DFT results

formula & space group & system & functional & remark & result \\
\hline
AgHg$_{2}$GaSe$_{4}$ & No. 121 & - & DFT-HSE06 & - & calculated largest gap near E$_{F}$ 0.573 eV; calculated energy separation between the highest filled and lowest empty states 0.573 eV \\
Li$_{3}$LaNb$_{4}$O$_{12}$ & No. 204 & Zr incorporated on the Nb sublattice (ZrNb), 1 of 8 replaced & vdW-DF-C09 & doubtful: it includes the strain energy of another functional's geometry & substitutional energy -2.1 eV \\
Ba$_{2}$Pt$_{3}$ZnSi$_{4}$ & No. 21 & Sr incorporated on the Ba sublattice (SrBa), 1 of 6 replaced & r2SCAN+SOC & doubtful: it includes the strain energy of another functional's geometry & substitutional energy -0.5 eV \\
MnRhAsO & P4/nmm & neutral N interstitial, 32-atom cell & DFT-r2SCAN & - & largest displacement of a host atom 0.808 Å \\
Rh$_{2}$InSn & No. 139 & - & DFT-HSE06 & - & calculated band gap 0.0 eV \\
In$_{3}$Ga$_{2}$PAs$_{4}$(010) surface & No. 8 & 8.3 Å thick film & DFT-r2SCAN & - & surface energy per unit area 0.6 J m⁻² \\
La4N2O3 & C2/m & - & DFT-r2SCAN & - & atomic volume 19 Å^3/atom \\
Y$_{4}$Rh$_{3}$Pd & No. 123 & Pt incorporated on the Rh sublattice (PtRh) (site 3 of 3), 1 of 12 replaced & DFT-r2SCAN & - & unit cell dimension a 4.854 Å; c lattice constant 6.914 Å; ⟨d⟩ from the doped site to its 8 NNs 2.978 Å; relative change in mean atomic volume 0.381 % \\
W$_{7}$Ni$_{6}$ & No. 166 & - & r2SCAN+rVV10 & - & atomic volume 13 Å^3/atom \\
V$_{5}$Ru$_{2}$(100) surface & No. 12 & 13.9 Å thick film & DFT-HSE06 & - & calculated band gap 0.0 eV \\
FeIrCo4 & Pmmm & Pt substituting for Fe, 1 in 6 & DFT-r2SCAN & not the ground state & density of states within about 0.4 eV of the Fermi energy 0.857 states/eV per atom; spin polarization near the Fermi level -56.16 %; total spin magnetic moment of the cell 65.27 μ_B; maximum local spin moment 3.015 μ_B \\
Al$_{4}$Te$_{4}$BrClI$_{2}$ & No. 1 & - & HSE06+D3 & - & m$_{e}$* 0.38 m_e \\